DFT results

Compound; System; Functional; Remark; Result
the gas-phase reaction SeH(OEt) → SeH + OEt; -; ωB97M-V//PBE0-D3(BJ); not checked against measurements; "bond strength as the dissociation enthalpy at T = 298 K 206.1 kJ/mol; ΔG (298 K, 1 bar) 160 kJ/mol; ΔG (500 K, 1 bar) 128 kJ/mol; ΔG (700 K, 1 bar) 96 kJ/mol"
the gas-phase reaction Ca(nacnac)2 → Ca(nacnac) + nacnac; nacnac: N,N'-dimethyl-2,4-pentanediiminato; ωB97M(2)//PBE0-D3(BJ); not checked against measurements; bond strength as the dissociation enthalpy at T = 298 K 418.8 kJ/mol
gas-phase reaction ScCp2(nPr) → ScCp2 + nPr; -; ωB97M-V//PBE0-D3(BJ); not checked against measurements; "bond strength as the dissociation enthalpy at T = 298 K 249.6 kJ/mol; ΔG (298 K, 1 bar) 185 kJ/mol; ΔG (500 K, 1 bar) 142 kJ/mol; ΔG (700 K, 1 bar) 100 kJ/mol"
gas-phase reaction Ba(NMe2)2 → Ba(NMe2) + NMe2; -; CCSD(T)//PBE0-D3(BJ); not checked against measurements; bond strength as the dissociation enthalpy at T = 298 K 254.6 kJ/mol
the gas-phase reaction YCp2Br → YCp2 + Br; -; ωB97M(2)//PBE0-D3(BJ); not checked against measurements; bond strength as the dissociation enthalpy at T = 298 K 472.0 kJ/mol
gas-phase reaction Rh(MeCp)(CO)2 → Rh(CO)2 + MeCp; -; ωB97M-V//PBE0-D3(BJ); "not checked against measurements; unsure, as CCSD(T) disagrees"; "bond strength as the dissociation enthalpy at T = 298 K 360.8 kJ/mol; ΔG (298 K, 1 bar) 298 kJ/mol; ΔG (500 K, 1 bar) 255 kJ/mol; ΔG (700 K, 1 bar) 211 kJ/mol"
the gas-phase reaction ZrF4(OMe2) → ZrF4 + Me2O; -; r2SCAN-D4//PBE0-D3(BJ); not checked against measurements; bond strength as the dissociation enthalpy at T = 298 K 79.4 kJ/mol
gas-phase reaction Ag(hfac)(C2Me2) → Ag(hfac) + butyne; C2Me2: 2-butyne, butyne: 2-butyne, hfac: hexafluoroacetylacetonato; r2SCAN-D4//PBE0-D3(BJ); not checked against measurements; bond strength as the dissociation enthalpy at T = 298 K 136.8 kJ/mol
gas-phase reaction TiCl2(NMe2)2 → TiCl2(NMe2) + NMe2; -; CCSD(T)//PBE0-D3(BJ); not checked against measurements; bond strength as the dissociation enthalpy at T = 298 K 330.7 kJ/mol
the gas-phase reaction GeMe3(SiH3) → GeMe2(SiH3) + Me; -; CCSD(T)//PBE0-D3(BJ); -; bond strength as the dissociation enthalpy at T = 298 K 324.4 kJ/mol
gas-phase reaction SiH2(NMe2)2 → SiH(NMe2)2 + H; -; CCSD(T)//PBE0-D3(BJ); -; bond strength as the dissociation enthalpy at T = 298 K 386.8 kJ/mol
gas-phase reaction WCl4(NH2)2 → WCl3(NH2)2 + Cl; -; r2SCAN-D4//PBE0-D3(BJ); -; bond strength as the dissociation enthalpy at T = 298 K 232.2 kJ/mol
gas-phase reaction Sc(OSiMe3)3 → Sc(OSiMe3)2 + OSiMe3; -; CCSD(T)//PBE0-D3(BJ); not checked against measurements; bond strength as the dissociation enthalpy at T = 298 K 571.5 kJ/mol
gas-phase reaction NbEtF4 → NbF4 + Et; -; PBE0-D3(BJ); not checked against measurements; "bond strength as the dissociation enthalpy at T = 298 K 210.5 kJ/mol; reaction entropy ΔS_r (298 K, 1 bar) 185 J/(mol K)"
gas-phase reaction BiCl2(NiPr2) → BiCl2 + NiPr2; -; ωB97M(2)//PBE0-D3(BJ); not checked against measurements; bond strength as the dissociation enthalpy at T = 298 K 193.7 kJ/mol
gas-phase reaction Rh(dmap)3 → Rh(dmap)2 + dmap; dmap: 1-dimethylamino-2-propoxo; ωB97M(2)//PBE0-D3(BJ); not checked against measurements; bond strength as the dissociation enthalpy at T = 298 K 223.6 kJ/mol